Q: What does MACE-MPA-0 (machine-learned potential) give for lithium tantalate (#146) (R3 order with 61% unlike pairs)?
A: The E − E(R3c ordering) is 134.3 meV/atom.